First-principles data

[ωB97M-V/SMD//B3LYP-D4] aqueous reaction Si(CH3)3(OSi(CH3)3) + H2O → Si(OH)(CH3)3 + Si(OH)(CH3)3, solutes in molecular (undissociated) form, 1 M in pure water, implicit solvation only (remark: checked against only a few measurements): Gibbs free energy of reaction at 25 °C = 5.7 kJ mol⁻¹, ΔE_rxn (electronic) = 26.1 kJ mol⁻¹
[ωB97M-V/SMD//B3LYP-D4] aqueous reaction with reactants H₂O₂ and Si(OH)₃(SiH₂OH) and products H₂O and Si(OH)₃(OSiH₂OH), solutes in molecular (undissociated) form, 1 M in pure water, implicit solvation only (remark: checked against only a few measurements): Gibbs free energy of reaction at 25 °C = -582.5 kJ mol⁻¹, ΔE_rxn (electronic) = -600.9 kJ mol⁻¹
[r²SCAN-D4/SMD//B3LYP-D4] aqueous reaction with reactants HF and SiH₂Br(SiH₃) and products HBr and SiH₂F(SiH₃), solutes in molecular (undissociated) form, 1 M in pure water, implicit solvation only (remark: checked against only a few measurements; the continuum hydrates HF too weakly): Gibbs free energy of reaction at 25 °C = -21.5 kJ mol⁻¹
[DLPNO-CCSD(T)/CBS//B3LYP-D4 plus ωB97M-V/SMD solvation] aqueous reaction Si(CH3)3(OSi(OH)3) + H3PO4 → Si(CH3)3(OP(O)(OH)2) + Si(OH)4, solutes in molecular (undissociated) form, 1 M in pure water, implicit solvation only (remark: checked against only a few measurements): Gibbs free energy of reaction at 25 °C = -4.0 kJ mol⁻¹
[PBE0-D3(BJ)/SMD//B3LYP-D4] the aqueous reaction H2O2 + Ge(OH)3(GeH3) → H2O + Ge(OH)3(OGeH3), undissociated molecules at 1 mol/L in pure water, no explicit solvent (remark: checked against only a few measurements): Gibbs free energy of reaction at 25 °C = -348.6 kJ mol⁻¹
[PBE0-D3(BJ)/SMD//B3LYP-D4] reaction between Si(OH)(NH₂)₂(OSiH₃) and H₃PO₄ in aqueous solution giving Si(OH)(NH₂)₂(OP(O)(OH)₂) and SiH₃(OH), solutes in molecular (undissociated) form, 1 M in pure water, implicit solvation only (remark: checked against only a few measurements): Gibbs free energy of reaction at 25 °C = -21.1 kJ mol⁻¹
[PBE0-D3(BJ)/SMD//B3LYP-D4] the aqueous reaction H2O + H10N6OSi4 (SMILES O[Si]12N[SiH]3N[SiH](N[SiH](N3)N1)N2) → H12N6O2Si4 (SMILES N[SiH]1N[SiH]2N[SiH](N1)N[Si](O)(O)N2), undissociated molecules at 1 mol/L in pure water, no explicit solvent (remark: checked against only a few measurements): Gibbs free energy of reaction at 25 °C = -87.7 kJ mol⁻¹
[PBE0-D3(BJ)/SMD//B3LYP-D4] H₂O + Zn(OH)(OSn(OH)₃)(H₂O)₂ = Sn(OH)₄ + Zn(OH)₂(H₂O)₂ (aqueous, left to right), solutes in molecular (undissociated) form, 1 M in pure water, implicit solvation only (remark: checked against only a few measurements): Gibbs free energy of reaction at 25 °C = 2.0 kJ mol⁻¹
[ωB97M-V/SMD//B3LYP-D4] the aqueous reaction H2O + GaCl2(PH2)(H2O) → PH3 + GaCl2(OH)(H2O), undissociated molecules at 1 mol/L in pure water, no explicit solvent (remark: checked against only a few measurements): Gibbs free energy of reaction at 25 °C = -11.9 kJ mol⁻¹, ΔE_rxn (electronic) = 4.7 kJ mol⁻¹
[r²SCAN-D4/SMD//B3LYP-D4] aqueous reaction with reactants HF and Si(OH)(GeH₃)(SiH₃)₂ and products SiF(OH)(GeH₃)(SiH₃) and SiH₄, solutes in molecular (undissociated) form, 1 M in pure water, implicit solvation only (remark: checked against only a few measurements; the continuum hydrates HF too weakly): Gibbs free energy of reaction at 25 °C = -128.3 kJ mol⁻¹
[PBE0-D3(BJ)/SMD//B3LYP-D4] aqueous reaction with reactants HF and SiH(GeH₃)(SiH₃)₂ and products SiHF(GeH₃)(SiH₃) and SiH₄, solutes in molecular (undissociated) form, 1 M in pure water, implicit solvation only (remark: checked against only a few measurements; the continuum hydrates HF too weakly): Gibbs free energy of reaction at 25 °C = -70.1 kJ mol⁻¹
[DLPNO-CCSD(T)/CBS//B3LYP-D4 plus ωB97M-V/SMD solvation] aqueous reaction Si(CH3)3(NHSi(NH2)3) + H3PO4 → Si(CH3)3(NH2) + Si(NH2)3(OP(O)(OH)2), solutes in molecular (undissociated) form, 1 M in pure water, implicit solvation only (remark: checked against only a few measurements): Gibbs free energy of reaction at 25 °C = -75.8 kJ mol⁻¹